Formula  Symmetry  System  Functional  Result
tetragonal cesium titanium beryllium arsenide Cs2Ti2BeAs4  P4_2/mcm, no. 132  -  r²SCAN+rVV10  ΔH_f -0.73 eV per atom
hexagonal intermetallic U3IrPt2Sn3  P-62m, no. 189  -  GGA-PBE  magnetization M 0.88 μ_B/atom
hexagonal gadolinium ruthenium silicide GdRu3Si2  P6/mmm, no. 191  -  GGA-PBE  ρ 8.76 g/cc; energy relative to the most stable decomposition products 96 meV per atom; cohesive energy E_c 6.15 eV per atom; DOS at the Fermi level 0.81 per eV per atom
monoclinic bismuth cadmium oxide BiCdO3  P2_1/c, no. 14  -  HSE  computed E_gap 1.88 eV
tetragonal Cs2CdI2Cl4  P4/mmm, no. 123  -  r²SCAN+rVV10  magnetization M 0.00 μ_B/atom
tetragonal potassium cobalt platinum fluoride K2CoPtF6  P4/m, no. 83  -  r²SCAN+U  max. atomic moment 2.59 μ_B; magnetization 0.00 T
rhombohedral Ac2SeF4  R3m, no. 160  -  r²SCANh  computed E_gap 4.56 eV
monoclinic cobalt iron vanadium oxide CoFeVO4  Cm, no. 8  -  r²SCAN  ΔH_f -1.90 eV per atom
tetragonal europium nickel silicide EuNiSi3  I4mm, no. 107  -  GGA-PBE  atomic volume 16.5 Å³/atom
monoclinic zirconium titanium sulfide ZrTiS4  P2/m, no. 10  -  HSE06+D3  ΔH_f -1.58 eV per atom
BaGa2Te4  I-4  -  r²SCAN+rVV10  ΔH_f -0.87 eV per atom
rhombohedral molybdenum beryllium boride MoBeB2  R-3m, no. 166  -  GGA-PBE  atomic volume 8.5 Å³/atom
cubic intermetallic SrMgSn  F-43m, no. 216  -  r²SCAN  ρ 3.79 g/cc; cohesive energy E_c 2.77 eV per atom
rhombohedral KAsF6  R-3, no. 148  -  DD-r²SCANH with spin-orbit coupling  computed E_gap 12.65 eV
rhombohedral lithium titanium chloride LiTi2Cl6  R3, no. 146  element: Ti  PBEsol+U+V  average linear-response Hubbard U 4.83 eV; mean linear-response V (metal–ligand) 0.32 eV; PBEsol+U+V d-orbital weight at the VBM 73 %
orthorhombic CsTcO(OH)F2  Pnma, no. 62  -  r²SCAN  ρ 5.03 g/cc; energy relative to the most stable decomposition products 0 meV per atom; cohesive energy E_c 4.50 eV per atom